Computed values

When triclinic Sr$_4$CoMn$_2$O$_9$ in P1, #1 is calculated with r²SCAN+U shifted to the HSE06 gap, the long-wavelength index of refraction is 2.08, the electronic dielectric constant is 4.33, the real part of the complex refractive index at 589 nm is 2.15, the long-wavelength refractive-index anisotropy is 0.114, the optical anisotropy Δn (589 nm) is 0.135 and the Abbe no. is 20.
When monoclinic K$_2$HgCdF$_6$ in P2$_1$/c, #14 is calculated with r²SCAN shifted to the HSE06 gap, the long-wavelength index of refraction is 1.54, the electronic dielectric constant is 2.36, the real part of the complex refractive index at 589 nm is 1.55, the long-wavelength refractive-index anisotropy is 0.002, the optical anisotropy Δn (589 nm) is 0.002 and the Abbe no. is 47.
When Ca3Te2Se in Immm is calculated with r²SCAN+rVV10 shifted to the HSE06 gap, the long-wavelength index of refraction is 2.38, the electronic dielectric constant is 5.67, the real part of the complex refractive index at 589 nm is 2.54, the long-wavelength refractive-index anisotropy is 0.005, the optical anisotropy Δn (589 nm) is 0.006 and the photon energy hν at the 1 per micron onset of direct absorption is 3.26 eV.
We ran r²SCAN+rVV10 shifted to the HSE06 gap on monoclinic K$_6$SI$_2$Cl$_2$ in C2/m, #12 and found that its long-wavelength index of refraction is 1.62, its electronic dielectric constant is 2.63, its real part of the complex refractive index at 589 nm is 1.66, its long-wavelength refractive-index anisotropy is 0.013, its optical anisotropy Δn (589 nm) is 0.022 and its Abbe no. is 19.
When triclinic C$_{10}$H$_7$O$_5$W in P-1, #2 is calculated with r²SCAN+rVV10 shifted to the HSE06 gap, the long-wavelength index of refraction is 2.01, the electronic dielectric constant is 4.06, the real part of the complex refractive index at 589 nm is 2.13, the long-wavelength refractive-index anisotropy is 0.168, the optical anisotropy Δn (589 nm) is 0.265 and the Abbe no. is 8.5.
We ran r²SCAN shifted to the HSE06 gap on hexagonal BiSF in P6$_3$mc, #186 and found that its long-wavelength index of refraction is 2.59, its electronic dielectric constant is 6.73, its real part of the complex refractive index at 589 nm is 2.82, its long-wavelength refractive-index anisotropy is 0.089, its optical anisotropy Δn (589 nm) is 0.189 and its photon energy hν at the 1 per micron onset of direct absorption is 2.69 eV.
We ran r²SCAN shifted to the HSE06 gap on monoclinic Sr$_5$Si$_2$N$_6$ in C2/m, #12 and found that its long-wavelength index of refraction is 2.16, its electronic dielectric constant is 4.65, its real part of the complex refractive index at 589 nm is 2.25, its long-wavelength refractive-index anisotropy is 0.049, its optical anisotropy Δn (589 nm) is 0.082 and its Abbe no. is 16.
We ran r²SCAN+rVV10 shifted to the HSE06 gap on monoclinic C$_4$H$_{10}$Hg$_2$O$_6$P$_2$ in P2$_1$/c, #14 and found that its long-wavelength index of refraction is 1.79, its electronic dielectric constant is 3.20, its real part of the complex refractive index at 589 nm is 1.83, its long-wavelength refractive-index anisotropy is 0.139, its optical anisotropy Δn (589 nm) is 0.165 and its Abbe no. is 30.
When triclinic MgVSiO$_5$ in P1, #1 is calculated with r²SCAN+U shifted to the HSE06 gap, the long-wavelength index of refraction is 1.93, the electronic dielectric constant is 3.72, the real part of the complex refractive index at 589 nm is 1.98, the long-wavelength refractive-index anisotropy is 0.175, the optical anisotropy Δn (589 nm) is 0.201 and the Abbe no. is 25.
We ran r²SCAN+rVV10 shifted to the HSE06 gap on trigonal BaUHfS$_6$ in P-31c, #163 and found that its long-wavelength index of refraction is 2.49, its electronic dielectric constant is 6.22, its real part of the complex refractive index at 589 nm is 2.77, its long-wavelength refractive-index anisotropy is 0.182, its optical anisotropy Δn (589 nm) is 0.265 and its photon energy hν at the 1 per micron onset of direct absorption is 2.47 eV.
When monoclinic ZnCoSi$_2$O$_6$ in C2/c, #15 is calculated with r²SCAN+U shifted to the HSE06 gap, the long-wavelength index of refraction is 1.73, the electronic dielectric constant is 2.99, the real part of the complex refractive index at 589 nm is 1.75, the long-wavelength refractive-index anisotropy is 0.045, the optical anisotropy Δn (589 nm) is 0.048 and the Abbe no. is 55.
When monoclinic Ca$_2$CeZrAs$_4$ in P2/m, #10 is calculated with r²SCAN shifted to the HSE06 gap, the long-wavelength index of refraction is 4.34, the electronic dielectric constant is 18.8, the real part of the complex refractive index at 589 nm is 3.09, the long-wavelength refractive-index anisotropy is 0.672, the optical anisotropy Δn (589 nm) is 0.197 and the photon energy hν at the 1 per micron onset of direct absorption is 0.57 eV.
When monoclinic Ba$_2$HgO$_2$At$_2$ in C2/m, #12 is calculated with r²SCAN+rVV10 shifted to the HSE06 gap, the long-wavelength index of refraction is 2.15, the electronic dielectric constant is 4.63, the real part of the complex refractive index at 589 nm is 2.24, the long-wavelength refractive-index anisotropy is 0.082, the optical anisotropy Δn (589 nm) is 0.096 and the Abbe no. is 19.
When hexagonal AlPo in P6$_3$/mmc, #194 is calculated with r²SCAN+rVV10 shifted to the HSE06 gap, the long-wavelength index of refraction is 3.01, the electronic dielectric constant is 9.07, the real part of the complex refractive index at 589 nm is 3.50, the long-wavelength refractive-index anisotropy is 0.184, the optical anisotropy Δn (589 nm) is 0.398 and the photon energy hν at the 1 per micron onset of direct absorption is 1.82 eV.
We ran r²SCAN shifted to the HSE06 gap on orthorhombic YScO$_3$ in Imma, #74 and found that its long-wavelength index of refraction is 2.01, its electronic dielectric constant is 4.03, its real part of the complex refractive index at 589 nm is 2.04, its long-wavelength refractive-index anisotropy is 0.053, its optical anisotropy Δn (589 nm) is 0.053 and its Abbe no. is 40.
We ran r²SCAN+rVV10 shifted to the HSE06 gap on orthorhombic SrBi$_2$S$_4$ in Pnma, #62 and found that its long-wavelength index of refraction is 3.05, its electronic dielectric constant is 9.29, its real part of the complex refractive index at 589 nm is 3.50, its long-wavelength refractive-index anisotropy is 0.143, its optical anisotropy Δn (589 nm) is 0.235 and its photon energy hν at the 1 per micron onset of direct absorption is 2.34 eV.
We ran r²SCAN+rVV10 shifted to the HSE06 gap on Rb3Tl3CaCl8 in R-3m and found that its long-wavelength index of refraction is 1.72, its electronic dielectric constant is 2.95, its real part of the complex refractive index at 589 nm is 1.75, its long-wavelength refractive-index anisotropy is 0.020, its optical anisotropy Δn (589 nm) is 0.023 and its Abbe no. is 29.
When orthorhombic SrCa$_2$ZnO$_4$ in Cmcm, #63 is calculated with r²SCAN shifted to the HSE06 gap, the long-wavelength index of refraction is 1.85, the electronic dielectric constant is 3.43, the real part of the complex refractive index at 589 nm is 1.89, the long-wavelength refractive-index anisotropy is 0.030, the optical anisotropy Δn (589 nm) is 0.032 and the Abbe no. is 37.
When monoclinic Li$_3$Co$_3$CrO$_8$ in C2/m, #12 is calculated with r²SCAN+U shifted to the HSE06 gap, the long-wavelength index of refraction is 2.40, the electronic dielectric constant is 5.77, the real part of the complex refractive index at 589 nm is 2.48, the long-wavelength refractive-index anisotropy is 0.499, the optical anisotropy Δn (589 nm) is 0.367 and the photon energy hν at the 1 per micron onset of direct absorption is 1.83 eV.
When Bi3InSe6 in P21/m is calculated with r²SCAN shifted to the HSE06 gap with spin–orbit coupling, the long-wavelength index of refraction is 3.75, the electronic dielectric constant is 14.0, the real part of the complex refractive index at 589 nm is 4.60, the long-wavelength refractive-index anisotropy is 0.300, the optical anisotropy Δn (589 nm) is 0.396 and the photon energy hν at the 1 per micron onset of direct absorption is 1.11 eV.
We ran r²SCAN+rVV10 shifted to the HSE06 gap on trigonal Gd$_2$H$_2$ICl$_3$ in P3m1, #156 and found that its long-wavelength index of refraction is 2.01, its electronic dielectric constant is 4.06, its real part of the complex refractive index at 589 nm is 2.06, its long-wavelength refractive-index anisotropy is 0.086, its optical anisotropy Δn (589 nm) is 0.097 and its Abbe no. is 31.
When 6H-perovskite Ba$_3$ZnSb$_2$O$_9$ is calculated with r²SCAN shifted to the HSE06 gap, the long-wavelength index of refraction is 1.94, the electronic dielectric constant is 3.76, the real part of the complex refractive index at 589 nm is 1.97, the long-wavelength refractive-index anisotropy is 0.009, the optical anisotropy Δn (589 nm) is 0.010 and the Abbe no. is 39.
When NaSn2SbCl8 in P2/m is calculated with r²SCAN+rVV10 shifted to the HSE06 gap, the long-wavelength index of refraction is 2.13, the electronic dielectric constant is 4.52, the real part of the complex refractive index at 589 nm is 2.27, the long-wavelength refractive-index anisotropy is 0.048, the optical anisotropy Δn (589 nm) is 0.098 and the Abbe no. is 9.1.
When rhombohedral AgHIBr in R3m, #160 is calculated with r²SCAN+rVV10 shifted to the HSE06 gap, the long-wavelength index of refraction is 1.96, the electronic dielectric constant is 3.82, the real part of the complex refractive index at 589 nm is 2.02, the long-wavelength refractive-index anisotropy is 0.162, the optical anisotropy Δn (589 nm) is 0.175 and the Abbe no. is 18.
We ran r²SCAN+rVV10 shifted to the HSE06 gap on triclinic CsPaH$_2$Cl$_8$ in P-1, #2 and found that its long-wavelength index of refraction is 1.74, its electronic dielectric constant is 3.04, its real part of the complex refractive index at 589 nm is 1.78, its long-wavelength refractive-index anisotropy is 0.052, its optical anisotropy Δn (589 nm) is 0.055 and its Abbe no. is 29.
We ran r²SCAN shifted to the HSE06 gap on KTl(CN)4 in I41/a and found that its long-wavelength index of refraction is 1.58, its electronic dielectric constant is 2.49, its real part of the complex refractive index at 589 nm is 1.60, its long-wavelength refractive-index anisotropy is 0.001, its optical anisotropy Δn (589 nm) is 0.001 and its Abbe no. is 45.
When BaCu2(AsO4)2 in P21/c is calculated with r²SCAN shifted to the HSE06 gap, the long-wavelength index of refraction is 1.79, the electronic dielectric constant is 3.21, the real part of the complex refractive index at 589 nm is 1.82, the long-wavelength refractive-index anisotropy is 0.032, the optical anisotropy Δn (589 nm) is 0.040 and the Abbe no. is 31.
We ran r²SCAN+U shifted to the HSE06 gap on Na2MnP2O7 in P-1 and found that its long-wavelength index of refraction is 1.60, its electronic dielectric constant is 2.55, its real part of the complex refractive index at 589 nm is 1.61, its long-wavelength refractive-index anisotropy is 0.018, its optical anisotropy Δn (589 nm) is 0.019 and its Abbe no. is 69.
We ran r²SCAN+rVV10 shifted to the HSE06 gap on orthorhombic C$_{10}$H$_{10}$AgF$_6$N$_4$PS in P2$_1$2$_1$2, #18 and found that its long-wavelength index of refraction is 1.72, its electronic dielectric constant is 2.95, its real part of the complex refractive index at 589 nm is 1.75, its long-wavelength refractive-index anisotropy is 0.078, its optical anisotropy Δn (589 nm) is 0.081 and its Abbe no. is 26.
When monoclinic MgSn$_2$Se$_4$ in C2, #5 is calculated with r²SCAN+rVV10 shifted to the HSE06 gap, the long-wavelength index of refraction is 2.91, the electronic dielectric constant is 8.46, the real part of the complex refractive index at 589 nm is 3.47, the long-wavelength refractive-index anisotropy is 0.138, the optical anisotropy Δn (589 nm) is 0.435 and the photon energy hν at the 1 per micron onset of direct absorption is 1.54 eV.
When orthorhombic Ba$_9$La$_3$Mg$_5$Nb$_7$O$_{36}$ in Pmm2, #25 is calculated with r²SCAN shifted to the HSE06 gap, the long-wavelength index of refraction is 2.10, the electronic dielectric constant is 4.43, the real part of the complex refractive index at 589 nm is 2.16, the long-wavelength refractive-index anisotropy is 0.032, the optical anisotropy Δn (589 nm) is 0.036 and the Abbe no. is 29.
When monoclinic Na$_4$FeO$_3$ in Cc, #9 is calculated with r²SCAN+U shifted to the HSE06 gap, the long-wavelength index of refraction is 1.75, the electronic dielectric constant is 3.06, the real part of the complex refractive index at 589 nm is 1.84, the long-wavelength refractive-index anisotropy is 0.072, the optical anisotropy Δn (589 nm) is 0.084 and the photon energy hν at the 1 per micron onset of direct absorption is 2.63 eV.